## tetragonal O6RbU2 [P4mm]
r²SCAN+U results
mean atomic volume: 17.1 Å³/atom

## monoclinic AgO2Ti [C2/m]
r²SCAN+U results
mean atomic volume: 12.4 Å³/atom